Computed values

Within r2SCAN, La2Au3Ga6 (#189) is found to have a plasma frequency of 3.24 eV, an RMS Fermi velocity of 4.11 ×10⁵ m/s, a ρλ of 23.1 ×10⁻¹⁶ Ω m², a minimum unscreened plasma frequency of 2.87 eV, a Drude plasma energy (maximum over directions) of 3.87 eV and a product of bulk resistivity and mean free path (ρ0λ) along the optimal axis of 14.5 ×10⁻¹⁶ Ω m².